Calculated properties

Compound	Symmetry	System	Functional	Remark	Principal ⁹¹Zr hyperfine value (smallest in size) [MHz]	Principal ⁹¹Zr hyperfine value (middle in size) [MHz]	Principal ⁹¹Zr hyperfine value (largest in size) [MHz]
monoclinic ZrO2	#14	Ga–Al complex (Ga_Zr–Al_Zr), charge -1, spin 1/2, about C1 symmetry, nucleus: Zr with 7 O at 2.03 to 2.29 Å, 2.23 Å from the atom with the most spin	HSE06 hybrid DFT	this charge is never the stable one; the isotropic part is numerically unsure by about 3 MHz; the isotropic part lacks core polarization	6.36	7.73	8.78